formula & symmetry & system & functional & remark & result \\
\hline
m-HfO$_{2}$ & - & In$_\text{Hf}$–Si$_\text{Hf}$ center, q = -1 & DFT (r2SCAN) & such values missed their lab check & ΔE$_{B}$(O 1s) w.r.t. perfect bulk (initial-state approx., 1 atom, 4.3 Å from defect center) -0.80 eV \\
α-Al$_{2}$O$_{3}$ & R$\bar{3}$c & F$_\text{O}$–Y$_\text{Al}$ center, q = +1 & DFT (r2SCAN) & such values missed their lab check & initial-state ΔE$_{B}$(O 1s) w.r.t. perfect crystal (one atom at r = 3.3 Å from defect center, higher-valued of 2 site types at this r) 0.53 eV; ΔE$_{B}$(O 1s) w.r.t. perfect bulk (initial-state approx., 1 atom, 3.5 Å from defect center) 0.56 eV; ΔE$_{B}$(O 1s) relative to the perfect crystal (initial state, mean of 2 atoms 3.6 Å from the defect centre) 0.43 eV; ΔE$_{B}$(O 1s) w.r.t. perfect bulk (initial-state approx., 1 atom, 3.8 Å from defect center) 0.44 eV; ΔE$_{B}$(O 1s) relative to the perfect crystal (initial state, mean of 2 atoms 4.0 Å from the defect centre) 0.51 eV \\
monoclinic Ga$_{2}$O$_{3}$ & - & Ca$_\text{Ga}$–Li$_\text{i}$ center, 0 charge state, on the gallium site with 6 oxygen neighbors between 1.94 and 2.07 Å & DFT (r2SCAN) & such values missed their lab check & ΔE$_{B}$(O 1s) w.r.t. perfect bulk (initial-state approx., 1 atom, 3.3 Å from defect center) -0.91 eV; ΔE$_{B}$(O 1s) w.r.t. perfect bulk (initial-state approx., 1 atom, 3.5 Å from defect center) -0.83 eV; ΔE$_{B}$(O 1s) w.r.t. perfect bulk (initial-state approx., 1 atom, 4.2 Å from defect center) -0.52 eV; ΔE$_{B}$(O 1s) w.r.t. perfect bulk (initial-state approx., 1 atom, 4.4 Å from defect center) 0.14 eV \\
monoclinic ZrO$_{2}$ & - & Hf$_\text{Zr}$–O$_\text{i}$ center, q = +2 & DFT (r2SCAN) & such values missed their lab check & ΔE$_{B}$(O 1s) w.r.t. perfect bulk (initial-state approx., 1 atom, 1.2 Å from defect center) 3.52 eV; ΔE$_{B}$(O 1s) w.r.t. perfect bulk (initial-state approx., 1 atom, 1.5 Å from defect center) 6.01 eV; ΔE$_{B}$(O 1s) w.r.t. perfect bulk (initial-state approx., 1 atom, 1.7 Å from defect center) 0.30 eV; ΔE$_{B}$(O 1s) w.r.t. perfect bulk (initial-state approx., 1 atom, 2.2 Å from defect center) 0.33 eV; ΔE$_{B}$(O 1s) relative to the perfect crystal (initial state, mean of 2 atoms 2.5 Å from the defect centre) 0.39 eV; ΔE$_{B}$(O 1s) w.r.t. perfect bulk (initial-state approx., 1 atom, 2.9 Å from defect center) 3.59 eV \\
ZrSiO$_{4}$ & I4$_{1}$/amd & Al$_\text{Si}$–H$_\text{i}$ center, q = 0 & DFT (r2SCAN) & such values missed their lab check & ΔE$_{B}$(O 1s) w.r.t. perfect bulk (initial-state approx., 1 atom, 0.9 Å from defect center) 1.25 eV; ΔE$_{B}$(O 1s) w.r.t. perfect bulk (initial-state approx., 1 atom, 1.9 Å from defect center) -0.65 eV; ΔE$_{B}$(O 1s) w.r.t. perfect bulk (initial-state approx., 1 atom, 2.1 Å from defect center) -0.50 eV; O 1s binding energy shift from the defect-free crystal in the initial-state approximation, for one atom 2.6 Å from the defect centre (lower value of 2 site types at this distance) -0.63 eV; initial-state ΔE$_{B}$(O 1s) w.r.t. perfect crystal (one atom at r = 2.6 Å from defect center, higher-valued of 2 site types at this r) 0.20 eV; ΔE$_{B}$(O 1s) w.r.t. perfect bulk (initial-state approx., 1 atom, 2.7 Å from defect center) 0.09 eV \\
bixbyite In$_{2}$O$_{3}$ & Ia$\bar{3}$ & Hf$_\text{In}$–Zn$_\text{In}$ center, charge state 0, In site with 6 O neighbours at 2.13–2.23 Å and In site with 6 O neighbours at 2.18 Å & DFT (r2SCAN) & such values missed their lab check & ΔE$_{B}$(O 1s) relative to the perfect crystal (initial state, mean of 2 atoms 1.4 Å from the defect centre) -0.18 eV; ΔE$_{B}$(O 1s) w.r.t. perfect bulk (initial-state approx., 1 atom, 2.5 Å from defect center) -0.23 eV; O 1s binding energy shift from the defect-free crystal in the initial-state approximation, for one atom 2.8 Å from the defect centre (lower value of 2 site types at this distance) -0.26 eV; initial-state ΔE$_{B}$(O 1s) w.r.t. perfect crystal (one atom at r = 2.8 Å from defect center, higher-valued of 2 site types at this r) 0.08 eV; ΔE$_{B}$(O 1s) w.r.t. perfect bulk (initial-state approx., 1 atom, 2.9 Å from defect center) 0.02 eV; ΔE$_{B}$(O 1s) w.r.t. perfect bulk (initial-state approx., 1 atom, 3.1 Å from defect center) 0.10 eV \\
ordered Hf$_{0.5}$Zr$_{0.5}$O$_{2}$ & Pc & Ta$_\text{Hf}$–Y$_\text{Zr}$ center, polar orthorhombic, layer-by-layer Hf/Zr ordering on (001), defect charge 0 & DFT (r2SCAN) & such values missed their lab check & ΔE$_{B}$(O 1s) w.r.t. perfect bulk (initial-state approx., 1 atom, 0.9 Å from defect center) 0.07 eV; O 1s binding energy shift from the defect-free crystal in the initial-state approximation, for one atom 2.1 Å from the defect centre (lower value of 2 site types at this distance) -0.23 eV; initial-state ΔE$_{B}$(O 1s) w.r.t. perfect crystal (one atom at r = 2.1 Å from defect center, higher-valued of 2 site types at this r) 0.56 eV; ΔE$_{B}$(O 1s) w.r.t. perfect bulk (initial-state approx., 1 atom, 2.6 Å from defect center) 0.24 eV; ΔE$_{B}$(O 1s) w.r.t. perfect bulk (initial-state approx., 1 atom, 2.7 Å from defect center) 0.28 eV; ΔE$_{B}$(O 1s) w.r.t. perfect bulk (initial-state approx., 1 atom, 2.8 Å from defect center) -0.16 eV \\